A V(In)[0] center (site 4 of 5) in GaIn7Te8 in C2 (32-atom cell, from the pure elements) was studied in SOGGA11 (remark: doubtful: it includes the strain energy of another functional's geometry), where its ΔEf equals 0.39 eV.
Within PBEsol, a v(C)[0] center (next to 6 V) in VNbC in P3m1 (36-atom cell, from the pure elements) is found to have a ΔEf of 3.00 eV.
A V(O)[0] center (site 3 of 3) in BaGeAs2O8 in C2/m (36-atom cell, from the pure elements) was studied in PBEsol (remark: doubtful: two programs disagree under PBEsol), where its ΔEf equals 2.81 eV.
A V(Ge)[0] center (4-fold site) in InCu4Sr2Ge3 in P-4m2 (30-atom cell, from the pure elements) was studied in PBEsol (remark: doubtful), where its ΔEf equals 1.54 eV.
A H(i)[0] center in KInW2O8 (potassium indium tungstate) in P-3m1 (36-atom cell, from the pure elements) was studied in PBEsol, where its ΔEf equals 1.51 eV.
A neutral P vacancy (site 3 of 8) in In2GaAlP4 in Pm (32-atom cell, from the pure elements) was studied in HSE06 (remark: doubtful: it includes the strain energy of another functional's geometry), where its ΔEf equals 4.05 eV.
Within HSE06, a V(Sn)[0] center (site 1 of 3) in SnPbS2 in C2/m (48-atom cell, from the pure elements) (remark: doubtful: it includes the strain energy of another functional's geometry) is found to have a ΔEf of 0.84 eV.
A neutral Tl-on-Zr antisite in Tl2PbZrS4 in C2/c (32-atom cell, from the pure elements) was studied in MS1 (remark: doubtful: it includes the strain energy of another functional's geometry), where its ΔEf equals 5.84 eV.
A V(Te)[0] center (site 3 of 3) in MoZrSeTe3 in P3m1 (24-atom cell, from the pure elements) was studied in rVV10, where its ΔEf equals 1.34 eV.
A V(Zr)[0] center in ZrHf2S4Te2 in P3m1 (36-atom cell, from the pure elements) was studied in rVV10, where its ΔEf equals 4.37 eV.
Within PET-OMat-S (machine-learned potential), a neutral Hf vacancy in HfTi2AlN in Cmcm (30-atom cell, from the pure elements) is found to have a ΔEf of 3.55 eV.
Within r2SCAN-L, a Si(Pd)[0] center (11-fold site) in Pd5YSi in P4/mmm (28-atom cell, from the pure elements) (remark: doubtful: it includes the strain energy of another functional's geometry) is found to have a ΔEf of 1.94 eV.
A Rh(Sb)[0] center (4-fold site) in Rh4Sr2GeSb3 in P-4m2 (30-atom cell, from the pure elements) was studied in SCAN+rVV10 (remark: doubtful: it includes the strain energy of another functional's geometry), where its ΔEf equals 1.50 eV.
A V(Sr)[0] center (next to 4 Ge, 4 Mg and 1 Si) in Mg2Sr2SiGe in P4mm (24-atom cell, from the pure elements) was studied in r2SCAN+SOC, where its ΔEf equals 2.70 eV.
Within PET-OMat-S (machine-learned potential), a neutral B-on-C antisite (site 1 of 3) in BeB2C2 in Pmmn (40-atom cell, from the pure elements) is found to have a ΔEf of 2.32 eV.
An Y(i)[0] center in AlCuPdY3Mg3 in P3 (27-atom cell, from the pure elements) was studied in SevenNet-0 (machine-learned potential), where its ΔEf equals 2.00 eV.
A V(Te)[0] center in Cu3MoTe4 in P-43m (32-atom cell, from the pure elements) was studied in PET-MAD-S 1.6 (machine-learned potential), where its ΔEf equals 3.55 eV.
Within HSE06, a neutral Si-on-C antisite (site 1 of 2) in Si8C7Ge in F-43m (64-atom cell, from the pure elements) (remark: doubtful: it includes the strain energy of another functional's geometry) is found to have a ΔEf of 2.22 eV.
Within r2SCAN+SOC, a neutral As vacancy in In4AsSb3 in Pm (32-atom cell, from the pure elements) (remark: doubtful: it includes the strain energy of another functional's geometry) is found to have a ΔEf of 2.74 eV.
A V(Cu)[0] center in SnCu4Ag in F-43m (24-atom cell, from the pure elements) was studied in MS-PBEl (remark: doubtful: it includes the strain energy of another functional's geometry), where its ΔEf equals 0.91 eV.
A V(Ni)[0] center in Ni2Co7 in P-31m (27-atom cell, Ni-rich) was studied in mBEEF (remark: doubtful: it includes the strain energy of another functional's geometry), where its ΔEf equals 1.44 eV.
Within N12, a Pt(Fe)[0] center (site 3 of 3) in PtCoFe14 in Pm-3m (32-atom cell, from the pure elements) (remark: doubtful: it includes the strain energy of another functional's geometry) is found to have a ΔEf of -0.37 eV.
A V(Ag)[0] center in AlAgRuMo5 in Pmm2 (32-atom cell, from the pure elements) was studied in r2SCAN, where its ΔEf equals 1.18 eV.
An Ag(i)[0] center in Ag6AuPd in P-6m2 (24-atom cell, from the pure elements) was studied in MACE-MPA-0 (machine-learned potential), where its ΔEf equals 2.65 eV.
Within PBEsol, a neutral Ti-on-Cr antisite in ZrTi3CrC5 in R3m (40-atom cell, from the pure elements) is found to have a ΔEf of -1.95 eV.
A V(O)[0] center (2-fold site) in Hg2K2SO3Cl4 in P21/m (24-atom cell, from the pure elements) was studied in r2SCAN, where its ΔEf equals 2.56 eV.
Within WC, a neutral Ar interstitial in zinc-blende GaSb in F-43m (32-atom cell, Sb-rich) (remark: doubtful: it includes the strain energy of another functional's geometry) is found to have a ΔEf of 2.84 eV.
Within r2SCAN, a F(i)[0] center in BiCdKCl6 in P312 (27-atom cell, from the pure elements) is found to have a ΔEf of -0.89 eV.
Within r2SCAN, a Xe(i)[0] center in PbIn2CaCl6 in R3 (30-atom cell, from the pure elements) is found to have a ΔEf of 0.64 eV.
Within MACE-MPA-0 (machine-learned potential), a H(i)[0] center in Al2Ga2ZnMgO8 in Imm2 (28-atom cell, from the pure elements) is found to have a ΔEf of 2.56 eV.
A V(Pt)[0] center in PdPt4MgSb in P4/mmm (28-atom cell, from the pure elements) was studied in PBEsol, where its ΔEf equals 1.50 eV.
Within rev-vdW-DF2, a V(S)[0] center (6-fold site) in Bi2Sb2S3Te3 in C2/m (30-atom cell, from the pure elements) is found to have a ΔEf of 2.14 eV.